[DFT (PBEsol)] C6H28N6S6Pb2 [P-1]: lowest optical phonon frequency at Γ (imaginary shown as negative) = 27.24 cm-1, mean high-frequency relative permittivity = 3.782, directionally averaged long-wavelength refractive index = 1.945
[optB88-vdW] TlAu2Sb [P4/mmm]: lowest optical phonon frequency at Γ (imaginary shown as negative) = 22.11 cm-1
[DFT-LDA] CdSn3O4 [I4mm], under 2 GPa: computed band gap = 0.3 eV
[SevenNet-l3i5 (machine-learned potential)] FeCo4Ga5 [P4/mmm]: lowest optical phonon frequency at Γ (imaginary shown as negative) = 64.99 cm-1
[MACE-MPA-0 (machine-learned potential)] HfPt8 [I4/mmm]: GH = 71.41 GPa, VRH-averaged elastic modulus E = 195.0 GPa, elastic stiffness constant C11 = 347.8 GPa, elastic stiffness constant C12 = 172.4 GPa, elastic stiffness constant C13 = 207.1 GPa, elastic stiffness constant C33 = 300.3 GPa
[r2SCAN meta-GGA] TaPdCuIn [F-43m]: compression modulus = 174 GPa
[HSE06 hybrid DFT] LiTiIrSn [F-43m]: volume = 15 Å³/atom
[r2SCAN meta-GGA] TaCoGe2 [P4/nmm]: crystal density = 11.00 g/cm³, ⟨dNN⟩ = 2.500 Å, a-axis length = 3.688 Å, lattice constant c = 8.551 Å, average distance from the Ta site to its 12 nearest neighbors = 2.790 Å